1. ordered Hg0.5Zn0.5Se [P3m1, trigonal]: PET-OMat-S (machine-learned potential) minimum optical phonon frequency ω_min at the Γ point (imaginary modes negative) 19.60 cm⁻¹
2. Ag2Au2OSe [Amm2, orthorhombic]: SevenNet-0 (machine-learned potential) minimum optical phonon frequency ω_min at the Γ point (imaginary modes negative) 28.11 cm⁻¹
3. CoLa2O6Ti [P4/mmm, tetragonal]: CHGNet 0.3.0 (machine-learned potential) minimum optical phonon frequency ω_min at the Γ point (imaginary modes negative) -62.36 cm⁻¹
4. AlCuF4 [Cmmm, orthorhombic]: SevenNet-l3i5 (machine-learned potential) minimum optical phonon frequency ω_min at the Γ point (imaginary modes negative) 28.48 cm⁻¹
5. Ge3Hf2SnO9 [P3m1]: MACE-MPA-0 (machine-learned potential) minimum optical phonon frequency ω_min at the Γ point (imaginary modes negative) 74.89 cm⁻¹
6. HfPtSe4 [P2/m]: PBE+D3(BJ) minimum optical phonon frequency ω_min at the Γ point (imaginary modes negative) -85.16 cm⁻¹
7. hcp Nb [P6_3/mmc, hexagonal]: PET-MAD-S 1.6 (machine-learned potential) minimum optical phonon frequency ω_min at the Γ point (imaginary modes negative) -73.01 cm⁻¹
8. ordered Cs0.5Li0.5TaO3 [P4/mmm, tetragonal]: SevenNet-l3i5 (machine-learned potential) minimum optical phonon frequency ω_min at the Γ point (imaginary modes negative) -218.0 cm⁻¹
9. monoclinic InSe, under 0.5 GPa pressure: PET-OMat-S+D3(BJ) (machine-learned potential) minimum optical phonon frequency ω_min at the Γ point (imaginary modes negative) 17.71 cm⁻¹
10. As5Ga6P [P3m1, trigonal]: GFN1-xTB (tight binding) minimum optical phonon frequency ω_min at the Γ point (imaginary modes negative) 33.20 cm⁻¹
11. BaCaZr2O6 [Fm-3m]: MACE-MPA-0 (machine-learned potential) minimum optical phonon frequency ω_min at the Γ point (imaginary modes negative) -184.8 cm⁻¹
12. N8Si3Zr3 [R3, rhombohedral]: PET-OMAD-S (machine-learned potential) minimum optical phonon frequency ω_min at the Γ point (imaginary modes negative) 114.6 cm⁻¹
13. ordered WSe1.25Te0.75 [Cm, monoclinic]: PET-MAD-S 1.6+D3(BJ) (machine-learned potential) minimum optical phonon frequency ω_min at the Γ point (imaginary modes negative) 16.54 cm⁻¹
14. cooperite (PtS), +1% isotropic strain within the (100) plane: PET-OMAD-S (machine-learned potential) minimum optical phonon frequency ω_min at the Γ point (imaginary modes negative) 101.6 cm⁻¹
15. ordered Ge0.5Si0.5O2 [Cmmm, orthorhombic], +2% isotropic strain within the (001) plane: PBEsol minimum optical phonon frequency ω_min at the Γ point (imaginary modes negative) 186.4 cm⁻¹, mean clamped-ion dielectric constant 3.936, n_avg (long-wavelength limit, mean over directions) 1.984
16. AgCo [P4/nmm, tetragonal]: MACE-MPA-0 (machine-learned potential) minimum optical phonon frequency ω_min at the Γ point (imaginary modes negative) 74.66 cm⁻¹
17. Cr3Li2O8S [R-3m, rhombohedral]: PET-OMat-S (machine-learned potential) minimum optical phonon frequency ω_min at the Γ point (imaginary modes negative) -229.8 cm⁻¹
18. Cu2ScAl3O8 [R-3m]: MACE-MPA-0 (machine-learned potential) minimum optical phonon frequency ω_min at the Γ point (imaginary modes negative) 138.5 cm⁻¹
19. orthorhombic Se2Si [Ibam, orthorhombic]: CHGNet 0.3.0+D3(BJ) (machine-learned potential) minimum optical phonon frequency ω_min at the Γ point (imaginary modes negative) 52.81 cm⁻¹
20. WS2, sheet: LDA minimum optical phonon frequency ω_min at the Γ point (imaginary modes negative) 298.8 cm⁻¹
21. As2Ga3P [P3m1, trigonal]: PBEsol minimum optical phonon frequency ω_min at the Γ point (imaginary modes negative) 55.61 cm⁻¹
22. HgAg3 [Pm-3m]: PBE minimum optical phonon frequency ω_min at the Γ point (imaginary modes negative) 75.40 cm⁻¹
23. Cd3SeTe2 [P3m1], at 6 GPa: PET-MAD-S 1.6 (machine-learned potential) minimum optical phonon frequency ω_min at the Γ point (imaginary modes negative) 16.52 cm⁻¹
24. PTa [I4_1md, tetragonal], [100] axis strained uniaxially by -3%: PET-OMAD-S (machine-learned potential) minimum optical phonon frequency ω_min at the Γ point (imaginary modes negative) 133.8 cm⁻¹